Simulation summary

Compound; Symmetry; Method; ΔE_mix vs. R3̄m CaI₂ and R3̄m CaCl₂ [meV/atom]
Ca₂ICl₃; Cm; r2SCAN+rVV10; 15.79